| crystal | symmetry | system | theory | cell volume per atom [A^3/atom] |
|---|---|---|---|---|
| InAl3PAs3 | Pmm2 | at 4 GPa | LDA | 21.8 |